A recoiling S atom in WS2 (2H polytype, bonded to 3 W, 150-atom cell at 0 K, at r2SCAN+rVV10's lattice, kicked about 3° off [10-10], 65° from pointing at a bonded neighbour, on a line that passes 1.4 Å from the W atom 3.7 Å ahead) was studied in r2SCAN molecular dynamics (remark: not checked against measurements; may be off, as a trajectory didn't conserve energy well; from the kinematics of one head-on collision with a free atom), where its kinematic threshold energy Eth of incident H ions for any lasting lattice damage equals 200 eV, its kinematic threshold energy Eth of incident He ions for any lasting lattice damage equals 60.0 eV, its kinematic threshold energy Eth of incident B ions for any lasting lattice damage equals 31.4 eV, its kinematic threshold energy Eth of incident F ions for any lasting lattice damage equals 25.4 eV, its kinematic threshold energy Eth of incident Ar ions for any lasting lattice damage equals 24.0 eV and its kinematic threshold energy Eth of incident As ions for any lasting lattice damage equals 28.2 eV.
A PKA on the O sublattice of InGaZnO4 (layered, Ga/Zn-ordered structure, axes b < a < c, bonded to 2 Ga and 2 Zn, 182-atom cell at 0 K, kicked about 3° off [010], 33° from pointing at a bonded neighbour, on a line that passes 0.2 Å from the O atom 3.3 Å ahead) was studied in r2SCAN molecular dynamics (remark: this method missed its lab check in oxides; may be off, as a trajectory didn't conserve energy well; may depend on the k-points and the cell's size; from the kinematics of one head-on collision with a free atom), where its kinematic threshold energy Eth of incident H ions for any lasting lattice damage equals 73.5 eV, its kinematic threshold energy Eth of incident He ions for any lasting lattice damage equals 25.6 eV, its kinematic threshold energy Eth of incident B ions for any lasting lattice damage equals 17.0 eV, its kinematic threshold energy Eth of incident F ions for any lasting lattice damage equals 16.5 eV, its kinematic threshold energy Eth of incident Ar ions for any lasting lattice damage equals 20.1 eV and its kinematic threshold energy Eth of incident As ions for any lasting lattice damage equals 28.3 eV.
Within r2SCAN molecular dynamics, a PKA on the Mo sublattice of MoS2 (2H polytype, bonded to 6 S, 150-atom supercell at 0 K, r2SCAN+rVV10 lattice, recoil along [-1 0.52 0.48 0.11], 36° off a bond direction, passing 0.9 Å from the Mo atom 3.0 Å ahead) (remark: not checked against measurements; from the kinematics of one head-on collision with a free atom) is found to have a kinematic threshold energy Eth of incident H ions for any lasting lattice damage of 756 eV, a kinematic threshold energy Eth of incident He ions for any lasting lattice damage of 202 eV, a kinematic threshold energy Eth of incident B ions for any lasting lattice damage of 85.4 eV, a kinematic threshold energy Eth of incident F ions for any lasting lattice damage of 56.4 eV, a kinematic threshold energy Eth of incident Ar ions for any lasting lattice damage of 37.5 eV and a kinematic threshold energy Eth of incident As ions for any lasting lattice damage of 31.6 eV.
Within r2SCAN molecular dynamics, a PKA on the Si sublattice of Si3N4 (β-Si3N4 structure, 4-fold coordinated by N, 182-atom supercell at 0 K, PKA direction [-0.54 0.06 0.49 -1], 34° from the nearest bond direction, impact parameter 0.3 Å with the Si atom 3.0 Å ahead) (remark: not checked against measurements; from the kinematics of one head-on collision with a free atom) is found to have a kinematic threshold energy Eth of incident H ions for any lasting lattice damage of 695 eV, a kinematic threshold energy Eth of incident He ions for any lasting lattice damage of 213 eV, a kinematic threshold energy Eth of incident B ions for any lasting lattice damage of 116 eV, a kinematic threshold energy Eth of incident F ions for any lasting lattice damage of 96.6 eV, a kinematic threshold energy Eth of incident Ar ions for any lasting lattice damage of 95.9 eV and a kinematic threshold energy Eth of incident As ions for any lasting lattice damage of 117 eV.
A recoiling Ga atom in GaP (F-43m) (bonded to 4 P, 144-atom cell at 0 K, kicked along [-1 0.15 0.55], 46° from pointing at a bonded neighbour, on a line that passes 1.1 Å from the P atom 4.4 Å ahead) was studied in r2SCAN molecular dynamics (remark: not checked against measurements; may depend on the cell's size, as an interstitial ended nearer an image of its vacancy; from the kinematics of one head-on collision with a free atom), where its kinematic threshold energy Eth of incident H ions for any lasting lattice damage equals 463 eV, its kinematic threshold energy Eth of incident He ions for any lasting lattice damage equals 127 eV, its kinematic threshold energy Eth of incident B ions for any lasting lattice damage equals 55.9 eV, its kinematic threshold energy Eth of incident F ions for any lasting lattice damage equals 38.6 eV, its kinematic threshold energy Eth of incident Ar ions for any lasting lattice damage equals 28.1 eV and its kinematic threshold energy Eth of incident As ions for any lasting lattice damage equals 26.0 eV.
Within r2SCAN molecular dynamics, a PKA on the Ga sublattice of GaN (P6_3mc) (wurtzite lattice, 4 N nearest neighbours, simulation cell of 192 atoms at 0 K, initial velocity at roughly 3° to [11-20] and 33° to the direction towards a bonded neighbour, along a line passing 0.2 Å from the Ga atom 3.2 Å in front) (remark: not checked against measurements; the pseudopotentials are a few % off in the closest collision; from the kinematics of one head-on collision with a free atom) is found to have a kinematic threshold energy Eth of incident H ions for any lasting lattice damage of 1260 eV, a kinematic threshold energy Eth of incident He ions for any lasting lattice damage of 345 eV, a kinematic threshold energy Eth of incident B ions for any lasting lattice damage of 152 eV, a kinematic threshold energy Eth of incident F ions for any lasting lattice damage of 105 eV, a kinematic threshold energy Eth of incident Ar ions for any lasting lattice damage of 76.4 eV and a kinematic threshold energy Eth of incident As ions for any lasting lattice damage of 70.9 eV.